Calculated properties

Within DFT-HSE06, Nb_Hf in o-hafnium(IV) oxide in Pca2₁ (remark: less sure for a partly filled d or f shell; an unsure finite-size correction; the carriers may be the host's own; a charge may not be stable; the host's gap may be too narrow; this method missed its lab check) is found to have a (−4/−5) defect level above the top of the valence band of 5.74 eV and a (−4/−5) defect level below the bottom of the conduction band of 0.33 eV.